1. L10 PtPd (P4/mmm, #123): MACE-MPA-0 (machine-learned potential) bulk modulus B 204 GPa
2. Al2NP (P3m1), (11-20) surface, 8.7 Å film: r2SCAN meta-GGA mean nearest-neighbour distance 1.973 Å, film thickness t from the outermost nuclear positions 7.999 Å, minimum distance between any two atoms 1.797 Å
3. hcp La (P63/mmc), (0001) surface, 14.9 Å film: rev-vdW-DF2 workfunction 3.4 eV [experimental value: La (phase not stated): work function 3.3 eV (thermionic)]
4. CdZn2Te3 (P3m1), (11-20) surface, 6.5 Å film: DFT-LDA E_vac − E_VBM 5.4 eV
5. ordered In0.5Al0.5P (R3m, #160), (11-20) face, 4.0-Å-thick slab: HSE06 hybrid DFT E_vac − E_CBM 3.4 eV
6. GeSi2N4 (Cc, #9), neutral germanium antisite on the silicon site (site 2 of 2), cell size N_atoms = 28: GGA-PBEsol calculated largest E_g near the Fermi energy 3.275 eV, calculated HOMO-LUMO gap 3.275 eV
7. ordered Ga0.4Al0.6As0.2Sb0.8 (R3m, #160): MACE-MPA-0 (machine-learned potential) bulk modulus B 53 GPa
8. CoAgAl2 (P4/mmm), neutral Co-on-Ag antisite, under -2.4% of biaxial strain in the (001) plane (on the ordered crystal's own axes), 32-atom cell, from the pure elements: GGA-PBEsol energy of formation -0.1 eV
9. SnSi4CGe4 (Cm, #8), neutral germanium vacancy defect (site 4 of 4), cell size N_atoms = 30: DFT-LDA N(E) within ~0.4 eV of E_F 0.268 states/eV per atom
10. HfTiCN (P4/mmm, #123): GGA-PBE calculated band gap 0.0 eV
11. rhombohedral perovskite AlLaO3, neutral lanthanum antisite on the aluminum site, cell size N_atoms = 40: r2SCANh calculated largest E_g near the Fermi energy 5.809 eV, calculated HOMO-LUMO gap 5.809 eV [experimental value: undoped AlLaO3 (perovskite, R-3c): band gap 5.6 eV]
12. ReSi (P2_13, #198), (001) face, 7.1-Å-thick slab: GGA-PBE N(E) within ~0.2 eV of E_F 0.730 states/eV per atom
13. SnZnPAs (R3m, #160), (11-20) face, 8.3-Å-thick slab: GGA-PBEsol E_vac − E_VBM 4.9 eV
14. γ′-Co3Al: PET-OMat-S (machine-learned potential) formation energy from the elements -0.2 eV/atom
15. Al3Cu2 (P-3m1, #164), (10-10) face, 3.6-Å-thick slab: GGA-PBE surface energy 1.4 J m⁻²
16. Sb2AsS2 (C2/m, #12): GGA-PBEsol avg. distance from As to its 3 NNs 2.620 Å
17. epsilon-SnAg3 (Pmmn, #59), (100) face, 4.9-Å-thick slab: SevenNet-l3i5 (machine-learned potential) surface energy 0.5 J m⁻²
18. Sn3Ag12Sb (Pmm2, #25), neutral tin antisite on the silver site (site 5 of 8), cell size N_atoms = 32: r2SCAN meta-GGA mean radial shift ⟨Δr⟩ of the defect's first neighbours (negative if inward) 0.066 Å, maximum atomic displacement in the host lattice 0.115 Å
19. pyrite-type RhSe2: rev-vdW-DF2 (remark: doubtful: it includes the strain energy of another functional's geometry) formation energy from the elements -0.4 eV/atom
20. A15 Ta, (001) face, 5.9-Å-thick slab: PBE+rVV10L (remark: doubtful: it includes the strain energy of another functional's geometry) surface energy 3.0 J m⁻² [experimental value: Ta (Im-3m): mean surface energy 2.5 J/m² (solid-vapor, at the melting point)]
21. WMoSi4 (P2), Ta substituting for W (site 2 of 2), 1 in 6: GGA-PBE (remark: doubtful: it includes the strain energy of another functional's geometry) ΔE_sub -0.7 eV
22. ordered Ge1.5Si1.5N4 (R3, #146), substitutional oxygen impurity at the nitrogen site (next to 3 Si), 1 out of 16: AM05 calculated largest E_g near the Fermi energy 2.679 eV, calculated HOMO-LUMO gap 0.000 eV
23. Li4Mg2AuGa (R3m), (11-20) surface, 4.6 Å film: RPBE+D3 (remark: doubtful: it includes the strain energy of another functional's geometry) surface energy 1.0 J m⁻²
24. monoclinic HfO2 (P21/c), (010) surface, 10.4 Å film: HSE06@PBE calculated band gap 3.3 eV [experimental value: bulk HfO2 (monoclinic, P21/c): band gap 5.8 eV]